{"compound": "W₅Al₃", "space_group": "P4/mmm", "system": "(110) surface plane", "method": "r2SCAN", "electron work function [eV]": 4.89}
{"compound": "ordered In₀.₅Ga₀.₅Se", "space_group": "R3m", "system": "carriers: electrons, per-atom: 0.05", "method": "r2SCAN", "r2SCAN-calculated critical temperature for superconductivity at an electron doping level of 0.05 per atom [K]": 7.7, "anisotropic Tc at a doping of 0.05 electrons per atom (r2SCAN) [K]": 7.8, "λ (r2SCAN, electron doping of 0.05 e/atom)": 1.19, "ω_log (r2SCAN, electron doping of 0.05 e/atom) [meV]": 7.2}
{"compound": "ErSiS", "space_group": "P3m1", "method": "r2SCAN", "density ρ [g/cc]": 6.17, "energy relative to competing phases [meV atom⁻¹]": 144, "density of states at the Fermi energy [per eV per atom]": 0.27}
{"compound": "β-Ga₂O₃", "system": "temperature: 300", "method": "r2SCAN", "highest principal lattice thermal conductivity (LTC) at 300 K from an r2SCAN phonon BTE calculation [W/mK]": 22.61, "average LTC at 300 K excluding isotope scattering, from r2SCAN Boltzmann transport calculations [W/mK]": 17.94, "four-phonon contribution to the total scattering rate of heat-carrying phonons at 300 K (BTE, r2SCAN) [%]": 5.0, "cutoff MFP giving half of the total lattice thermal conductivity at 300 K by the BTE with the r2SCAN meta-GGA [nm]": 76.3, "BTE-calculated LTC along the a axis at 300 K using r2SCAN [W/mK]": 13.31, "b-axis lattice thermal conductivity at 300 K from the Boltzmann transport equation with r2SCAN [W/mK]": 22.61, "experimental value": "thermal conductivity = 21 W/(m K) (β)"}
{"compound": "ZnGa₂SiSb₄", "space_group": "P222₁", "method": "HSE06+D3", "formation energy from the elements [eV atom⁻¹]": -0.07}
{"compound": "NaAgSnS₃", "space_group": "Cc", "method": "r2SCAN", "theoretical band gap [eV]": 1.38}
{"compound": "YAuO2", "space_group": "R-3m", "method": "r²SCANh", "theoretical band gap [eV]": 3.62}
{"compound": "Ni₃ZnGe₂", "space_group": "P6/mmm", "system": "spin-orbit: if heavy", "method": "r2SCAN", "electrical resistivity due to phonon scattering at 300 K in the direction of highest conductivity (r²SCAN plus any spin-orbit coupling correction) [uOhm cm]": 5.92, "ρ_max/ρ_min over directions (r2SCAN, SOC-corrected where applicable)": 6.95, "electrical resistivity due to phonon scattering at 77 K in the Ziman approximation, using r2SCAN with any correction for spin-orbit interaction [uOhm cm]": 2.10, "temperature coefficient of the phonon-limited resistivity at 300 K (r2SCAN, with any spin-orbit correction) [% per K]": 0.364, "r2SCAN Drude scattering time τ of electrons at 300 K, including any SOC correction [fs]": 13.3, "bare plasma frequency from the r2SCAN functional, after any correction for spin-orbit effects [eV]": 5.16}
{"compound": "Cu₃Zn₂Ga", "space_group": "P3̄m1", "method": "r2SCAN", "theoretical band gap [eV]": 0.00}
{"compound": "MgPdAs", "space_group": "I4/mmm", "method": "PBEsol", "atomic volume [A^3/atom]": 17.4}
{"compound": "NbOCl2", "space_group": "C2", "system": "(100) surface", "method": "r²SCAN+rVV10", "surface energy [J/m^2]": 0.12}
{"compound": "Sc4ON3", "space_group": "Pm-3m", "method": "r2SCAN", "density ρ [g/cc]": 4.40, "energy relative to competing phases [meV atom⁻¹]": 12, "cohesive energy [eV atom⁻¹]": 6.66, "density of states at the Fermi energy [per eV per atom]": 0.16}
{"compound": "Li₂Ti₃Pd₂AuIn₃", "space_group": "I4mm", "method": "HSEsol", "remark": "the magnetic order is undecided", "net spin moment [μB/atom]": 0.03}
{"compound": "Li₂ZnSeS", "space_group": "P3m1", "method": "r2SCAN", "formation energy from the elements [eV atom⁻¹]": -1.22}
{"compound": "Y₃AgCuAuTe₆", "space_group": "Cm", "method": "HSE06", "atomic volume [A^3/atom]": 30.5}
{"compound": "TiNb3O6", "space_group": "R-3", "system": "temperature: 300, grain: 50", "method": "r²SCAN+U", "κph ∥ c (300 K, BTE, r2SCAN with Hubbard U) [W/mK]": 14.17, "ratio of polycrystalline (50 nm grains) to single-crystal lattice thermal conductivity at 300 K in r2SCAN+U [%]": 36}
{"compound": "Ag₂AuGe₂Si₃P₆", "space_group": "Cm", "method": "strained cells' levels (r²SCAN, without spin-orbit coupling)", "DP constant for holes [eV]": 2.6}
{"compound": "Ge₃Te₅S", "space_group": "Cc", "system": "(111̄) surface plane", "method": "r2SCAN", "remark": "perhaps lowered by a distortion", "surface energy [J/m^2]": 0.11}
{"compound": "Na₈Al₄Ta₃NbO₂₀", "space_group": "P2₁/m", "system": "(010) surface plane, different surface termination", "method": "r2SCAN", "remark": "may be polar", "surface energy [J/m^2]": 1.94}
{"compound": "Y₃Ta₃NiOsIr₄Sb₆", "space_group": "Pmm2", "system": "(132) surface plane, without spin polarization", "method": "r2SCAN", "remark": "may be polar", "surface energy [J/m^2]": 1.66}
{"compound": "TlRh₅S₈", "space_group": "C2/m", "system": "temperature: 600, bands: hse06, doping: 19", "method": "r²SCAN's bands fitted to HSE06's (with spin-orbit coupling)", "Eg used (HSE06+SOC, < 0 for band overlap) [eV]": 1.11}
{"compound": "2H-CuAlO2", "space_group": "P63/mmc", "method": "HSE06", "theoretical lowest direct bandgap [eV]": 3.94, "density ρ [g/cc]": 5.11, "energy relative to competing phases [meV atom⁻¹]": -35, "experimental value": "CuAlO2 (rhombohedral, R-3m): density = 5.104 g/cm³ (X-ray)"}
{"compound": "KAl₂GeAs", "space_group": "P2₁/c", "system": "(100) surface plane", "method": "r²SCAN+rVV10", "surface energy [J/m^2]": 0.53}
{"compound": "KIn₃S₅", "space_group": "R32", "method": "HSE06", "theoretical band gap [eV]": 2.83}